Simulation summary

DFT-r2SCAN run on SiC (F-43m), in compression along [110], other stresses relaxed (remark: past the first instability in r2SCAN) finished: transverse strain perpendicular to the loading direction and to [001] at 14% compressive strain = -0.9 %, transverse strain perpendicular to the loading direction and to [001] at 16% compressive strain = -1.0 %, transverse strain perpendicular to the loading direction and to [001] at 18% compressive strain = -0.6 %, transverse strain perpendicular to the loading direction and to [001] at 20% compressive strain = 0.4 %, transverse strain perpendicular to the loading direction and to [001] at 20.8% compressive strain = 1.1 %, transverse strain perpendicular to the loading direction and to [001] at 22% compressive strain = 2.2 %
r²SCAN+rVV10 run on tungsten disulfide (WS2) (P63/mmc, #194), 2H structure, tensile strain applied along [2-1-10], other strain components free to relax (remark: the structure may change to another form before the highest stress) finished: lateral strain ε_lat normal to the plane containing the load axis and [0001] at 20% longitudinal tensile strain = -7.3 %, lateral strain ε_lat normal to the plane containing the load axis and [0001] at 22.5% longitudinal tensile strain = -8.8 %, lateral strain ε_lat normal to the plane containing the load axis and [0001] at 25% longitudinal tensile strain = -10.8 %